r²SCAN gives MgNi5AsP (space group C2/c) a cell volume per atom of 12.6 A^3/atom.
SevenNet-0 (machine-learned potential) gives Mo3Ga4 (space group Immm) a cell volume per atom of 15.3 A^3/atom.